Computed values

- rhombohedral SiGe [R-3m], (0001)-oriented surface, 19.2-Å-thick slab passivated with hydrogen: LDA ionization potential 4.62 eV
- orthorhombic PtNiSi2 [Pmn21], (100)-oriented surface, 5.3 Å slab: r²SCAN density of states within about 0.2 eV of the Fermi level 0.433 states/eV per atom